Simulation summary

As measured, undoped InGaZnO4 (R-3m) has a band gap of 3.5 eV (single crystal). Pt at the In position in InGaZnO4 in R3m (1 in 4) was studied in HSE06 (remark: doubtful: the moment doesn't fit the electron count, so bands are partly filled on this k-mesh), where its calculated largest energy gap near the Fermi level equals 2.782 eV, its calculated HOMO-LUMO energy gap ΔEHL equals 0.000 eV, its net spin magnetic moment per cell equals 0.750 μ_B and its maximum site-projected spin moment equals 0.493 μ_B.
The (0 0 1) surface plane of HT-TiPtGe in Pnma (3.7 Å film) was studied in r²SCAN, where its electronic DOS in a window of about ±0.2 eV centered on the Fermi energy equals 1.000 states/eV per atom.
The (1 0 0) surface plane of YFeSi in P4/nmm (12.0 Å film) was studied in rev-vdW-DF2 (remark: doubtful: it includes the strain energy of another functional's geometry), where its surface energy equals 1.9 J/m².
The (001) surface of CsVSe2 in C2/c (5.3 Å film) was studied in HSE06 (remark: doubtful: it includes the strain energy of another functional's geometry), where its surface energy equals 0.4 J/m².
A neutral missing Sr atom in SrHfO3 in R-3 (30-atom cell) was studied in LDA, where its net spin magnetic moment per cell equals 2 μ_B and its maximum site-projected spin moment equals 0.172 μ_B.
Mg2Zn3SSe4 in Cm was studied in PBEsol, where its harmonic mean of the directional hole effective masses equals 0.364 m_0, its Hill shear modulus equals 22.22 GPa, its VRH Young's modulus equals 59.27 GPa, its ν (Hill average) equals 0.334 and its longitudinal sound velocity vl (polycrystalline) equals 4.572 km s⁻¹.
Ru at the Rh position (4-fold site) in Sr2Rh3AgSb4 in P-4m2 (16.7% Ru) was studied in PBEsol, where its electronic DOS in a window of about ±0.4 eV centered on the Fermi energy equals 0.598 states/eV per atom, its spin polarization P close to the Fermi level equals -0.74 % and its maximum site-projected spin moment equals 0.189 μ_B.
Within N12, a neutral missing H atom in SrH4O2I2 in C2/m (27-atom cell, from the pure elements) (remark: doubtful: it includes the strain energy of another functional's geometry) is found to have a formation energy of 2.7 eV.
Ba6AlIn3O12 in Amm2 was studied in r2SCANh (remark: doubtful: it includes the strain energy of another functional's geometry), where its enthalpy of mixing ΔH_mix from the I4/mmm end members Ba3In2O6 and Ba3Al2O6 equals 4.816 meV atom⁻¹.
Within mBEEF, the (0 0 1) surface plane of ZrPdSb in Pnma (4.0 Å film) is found to have an electronic DOS in a window of about ±0.2 eV centered on the Fermi energy of 1.064 states/eV per atom.
Within PBEsol+SOC, the (0 0 1) surface plane of ErCoSi2 in Cmcm (3.9 Å film) is found to have an electronic DOS in a window of about ±0.2 eV centered on the Fermi energy of 2.356 states/eV per atom, a maximum site-projected spin moment of 2.287 μ_B and a largest magnitude of the atomic orbital moment μL of 3.292 μ_B.
Within r²SCAN, WAs in Pnma is found to have a unit cell dimension a of 6.126 Å, a lattice parameter b of 3.398 Å, a c lattice constant of 6.291 Å, a calculated density of 13.12 g/cm3, a mean NN distance of 2.555 Å and an average distance d_avg from W to the 8 nearest atoms of 2.662 Å.